Simulation summary

SevenNet-l3i5 (machine-learned potential) gives WGe2 (#139) a softest optical mode frequency at q = 0 (negative if unstable) of 121.8 cm^-1.

PET-OMat-S (machine-learned potential) predicts that C11b Cr2Al (+1% uniaxial strain along [100]) has a softest optical mode frequency at q = 0 (negative if unstable) of 221.7 cm^-1.

HSE06 hybrid DFT gives Mg3Sc3Au2 (#189) a softest optical mode frequency at q = 0 (negative if unstable) of 46.99 cm^-1.

r2SCAN meta-GGA predicts that YSc5WO12 (P1) (+2% biaxial strain in the (001) plane, other dimensions held) has a softest optical mode frequency at q = 0 (negative if unstable) of 115.2 cm^-1, an average high-frequency dielectric constant of 4.684 and a long-wavelength refractive index n∞ averaged over polarisation directions of 2.164.

DFT (PBEsol) predicts that InAl3P3As (#38) (at 2 GPa) has a softest optical mode frequency at q = 0 (negative if unstable) of 44.38 cm^-1, a mean phonon thermal conductivity κph at a temperature of 300 K of 23.05 W/m·K and a lattice thermal conductivity (κxx + κyy + κzz)/3 at 300 K with one isotope per element of 23.08 W/m·K.

MACE-MPA-0 (machine-learned potential) gives CdHg2In3Sb3Se3 (#8) (on the lattice of CdHg2In3Sb3S3) a softest optical mode frequency at q = 0 (negative if unstable) of 19.50 cm^-1.

PET-OMAD-S (machine-learned potential) predicts that Cd2Zn2S3Te (#156) has a softest optical mode frequency at q = 0 (negative if unstable) of 27.94 cm^-1, a mean phonon thermal conductivity κph at a temperature of 300 K of 2.676 W/m·K, a lattice thermal conductivity κ⊥ (normal to c) at 300 K of 2.996 W/m·K, a c-axis phonon thermal conductivity κph at T = 300 K of 2.035 W/m·K and a lattice thermal conductivity (κxx + κyy + κzz)/3 at 300 K with one isotope per element of 2.731 W/m·K.

HSE12 gives CaZrCo2 (P4/mmm) (on the lattice of CaZrIr2) (remark: doubtful) a softest optical mode frequency at q = 0 (negative if unstable) of 132.2 cm^-1.